Simulation summary

## bare Co(0001), reaction SiH2Cl* → SiH2* + Cl* (further dissociation; following SiH2Cl2 → SiH2Cl* + Cl*; the grafted Si is bonded to three Co of the surface), 0.84 nm² cell
r2SCAN+rVV10 results
zero-point correction to the activation barrier: 0.00 eV
zero-point energy correction to the reaction energy: 0.00 eV

## 3C-silicon carbide in No. 216, Ru_Si defect, 3C polytype, charge +1, spin 1/2, about D2d symmetry, nucleus: Ru with 4 C at 1.96 Å, part of the defect and with the most spin
PBEsol on HSE06 geometries results
remark: not checked against measurements
¹⁰¹Ru NQCC (eQV_zz/h): 119 MHz

## an extra Mo atom in amorphous Y2O3, charge 0, mean over cells' lowest sites
r2SCAN results
remark: a learned potential made the glass; charge or spin leaves the guest in some cells
net atomic charge of Mo from Bader analysis: 0.56 e
total magnetic moment: 2 μB

## ordered Hf₀.₅Zr₀.₅O₂ in No. 65, Li_Zr defect
r2SCAN results
Q_Bader(Li), q = +2: 0.90 e
Q_Bader(Li), q = +1: 0.90 e
Q_Bader(Li), q = -3: 0.92 e

## surface-hydroxylated anatase TiO₂(001) (4.7 OH_t/nm²), adsorbed product of the step O-Ti(NMe2)3* + OH → O-Ti(NMe2)2(OH)* + NMe2 (earlier: Ti(NMe2)4 binds at O-H and loses NMe2 as HNMe2), at a coverage of 0.78/nm²
r2SCAN on r2SCAN+rVV10 geometries results
remark: the real surface's full reconstruction is left out; the product may have lower forms
ΔE_vac (adsorbate-covered minus adsorbate-free surface): -0.31 eV

## amorphous In-Zn oxide (In:Zn = 1:3), Zn atom (bonded to 4 O; 3.71 Å from the defect) at an O vacancy holding one H (charge +1; as H on metal; the missing O was bonded to 4 Zn; nearest metals Zn at 1.9 Å, Zn at 2.0 Å, Zn at 2.1 Å, Zn at 2.7 Å and Zn at 3.4 Å)
r2SCAN results
remark: such values missed their lab check; a learned potential made the glass
C_Q(⁶⁷Zn): -23.9 MHz
asymmetry parameter η of the electric field gradient tensor: 0.54

## aluminum antimonide in No. 216, primary Sb recoil, 4-fold coordinated by Al, 144 atoms in the cell, 0 K, knock-on direction ≈3° from [111] and 68° from an outward bond vector, Al atom 4.6 Å ahead and 2.3 Å off that line, one run with recoil energy 13.1 eV
RPBE on r2SCAN geometries results
remark: not checked against measurements
total formation energy of the relaxed residual defects: 5.64 eV

## gas-phase reaction of Ru(CO)₃ with GeH₄ giving the oxidative-addition product RuH(GeH₃)(CO)₃
ωB97X-D3(BJ) results
ΔSTS (298 K, 1 bar, singlet, step 2 of 2, vs. separated reactants): -154.9 J/(mol K)
ZPE(TS) − ΣZPE(separated reactants) for step 2 of 2 on the singlet path: -2.3 kJ mol⁻¹